Simulation summary

TaWCo6 in Pmm2 by PBEsol+DMFT → maximum PM-phase persistent d-shell moment 0.350 μ_B, maximum equal-time d-shell moment 1.466 μ_B, m*/m_band 1.537
SrRuO3 in I4/mcm by PBEsol+DMFT → maximum PM-phase persistent d-shell moment 1.199 μ_B, maximum equal-time d-shell moment 1.845 μ_B, m*/m_band 2.567
Cr3Ir in Pm-3n by PBEsol+DMFT → maximum PM-phase persistent d-shell moment 0.462 μ_B, maximum equal-time d-shell moment 2.054 μ_B, m*/m_band 1.429
TiCr2AlC2 in P63/mmc by PBEsol+DMFT → maximum PM-phase persistent d-shell moment 0.554 μ_B, maximum equal-time d-shell moment 1.982 μ_B, m*/m_band 1.533
LaCoAs2 in P4/nmm by PBEsol+DMFT → maximum PM-phase persistent d-shell moment 0.385 μ_B, maximum equal-time d-shell moment 1.466 μ_B, m*/m_band 1.509
CV₂ in P3̄m1, #164, (112̄0) plane strained biaxially by +2% by PBEsol+DMFT → maximum PM-phase persistent d-shell moment 0.109 μ_B, maximum equal-time d-shell moment 1.778 μ_B, m*/m_band 1.222
B11 TiAu in P4/nmm, -0.8% uniaxial strain along [001] by PBEsol+DMFT → maximum PM-phase persistent d-shell moment 0.100 μ_B, maximum equal-time d-shell moment 1.660 μ_B, m*/m_band 1.156
Rh5Co in P-3m1, +0.5% biaxial strain in the (0001) plane by PBEsol+DMFT → maximum PM-phase persistent d-shell moment 1.000 μ_B, maximum equal-time d-shell moment 1.762 μ_B, m*/m_band 1.655